With HSE06, we obtain for GaCoPt [P-1] a calculated electronic band gap of 0.0 eV.
With r²SCAN+rVV10+SOC, we obtain for the (10-10) surface of HfZr2C3 [P-3m1] (8.5 Å film) a surface energy γ of 4.2 J m-2.
Calculations on a neutral H interstitial in W3Mo [P4/mmm] (32-atom cell, from the pure elements) with HSE06 (remark: doubtful: it includes the strain energy of another functional's geometry) yield a formation energy of 0.7 eV.
With PBEsol+D4, we obtain for a η-UO3(100) slab (13.0 Å thick) an IP of 6.8 eV.
With PBEsol, we obtain for NiFe8 [I4/mmm] (remark: without LO-TO splitting) a highest optical phonon frequency at Γ of 309 1/cm.
With HSEsol, we obtain for the (11-20) surface of FeCo3Pd2 [P3m1] (5.2 Å film) a calculated electronic band gap of 0.0 eV.
Calculations on substitutional Sn on the Al site (site 2 of 2) in Al3TaLaSr3O12 [Amm2] (1 out of 6) with PET-MAD-S 1.6 (machine-learned potential) yield a substitution energy E_sub of 2.1 eV.
Calculations on MnB4 [Pnnm] with v2-sregTM yield a DOS within ~0.4 eV of E_F of 0.156 states/eV per atom, a spin polarization around the Fermi energy of -16.65 % and a maximum atom-resolved spin moment of 0.631 Bohr magnetons.
Calculations on a BiSrAs(001) slab [Cmcm] (8.7 Å thick) with HSE12 (remark: doubtful: the cells may differ in a second way, such as a distortion that only some of them made, so their differences needn't come from the stated change) yield a workfunction of 3.7 eV.
With CAM-B3LYP, we obtain for substitutional Mo on the Nb site in NbLaNaKO5 [P4/nmm] (1 out of 4) (remark: doubtful: differences from other cells or methods may come from unequal k-meshes, smearings or other settings) a maximum atom-resolved spin moment of 0.528 Bohr magnetons.
With PBEsol, we obtain for a Mn2BaPAs(100) slab [I4mm] (5.7 Å thick) a surface energy γ of 1.4 J m-2.
Calculations on a MnCoCaGe2(100) slab [I-4m2] (5.9 Å thick) with HSE06 yield a calculated electronic band gap of 0.0 eV.
With r²SCAN+D3(BJ), we obtain for TaVMo2S6Se2 [Pm] an average volume per atom of 19 Å³ per atom.
Calculations on I substituting for Se in Bi4SeS [P-3m1] (1 in 6) with vdW-DF3-opt1 yield a DOS within ~0.4 eV of E_F of 0.458 states/eV per atom.
Calculations on Al2Pd4YCa [P-6m2] with SevenNet-0 (machine-learned potential) (remark: without LO-TO splitting) yield a highest optical phonon frequency at Γ of 255 1/cm.
With PBEsol, we obtain for substitutional Lu on the Y site (site 1 of 3) in Rh3Y7 [P63mc] (1 out of 28) a DOS within ~0.4 eV of E_F of 1.050 states/eV per atom.